DFT results

With TASK, we obtain for an Al vacancy near the interface of Si3N4 deposited on the polar faces of Al0.25Ga0.75N (Al0.25Ga0.75N side of interface 2, the N-face (000-1) of Al0.25Ga0.75N facing Si3N4, 1.4 Å in, 4 N neighbours) (remark: one site in one model; includes a wider rearrangement of the stack; the same calculation in HSE06 missed its lab check) a transition level above valence band of Al0.25Ga0.75N (+3/+1) of 0.76 eV and a transition level above valence band of Al0.25Ga0.75N (+1/-1) of 1.35 eV.

Calculations on an interfacial N dangling bond backed by three Ga, with F added, in Al2O3/Al0.25Ga0.75N(0001) (N-face Al0.25Ga0.75N(000-1)/Al2O3, interface no. 2, 1.2 Å on the Al0.25Ga0.75N side) with TASK (remark: one site in one model; a lower structure may be missing; the passivant doesn't stay bonded at the defect; the defect moves or rebonds away from this site; its depth differs with its charge; the same calculation in HSE06 missed its lab check) yield a transition level above valence band of Al0.25Ga0.75N (0/-1) of 0.50 eV and a transition level above valence band of Al0.25Ga0.75N (-1/-2) of 1.39 eV.

With r²SCAN, we obtain for interstitial H near the interface of SiO2 on the polar faces of Al0.25Ga0.75N (3.6 Å into the amorphous SiO2 from interface 1, the metal face, (0001), of Al0.25Ga0.75N against SiO2, bonded to 1 O at charge +1, bonded to 1 Si at charge -1) (remark: one site in one model; one charge is only metastable; the defect moves or rebonds away from this site; not converged with the cell's size; its depth differs with its charge; the same calculation in HSE06 missed its lab check) a transition level above valence band of Al0.25Ga0.75N (+1/0) of 3.74 eV.